Computed values

Calculations on acetylacetone (enol) adsorbed on bare β-Si3N4(0001) (molecular adsorbate, areal density 0.67 nm⁻²) with ωB97M-V//r²SCAN+rVV10 (remark: not checked against measurements; the surface is metastable, as it has a lower form; at best metastable, as a reacted form is lower in r2SCAN+rVV10) yield a ΔE_ads (negative means binding) of -4.12 eV.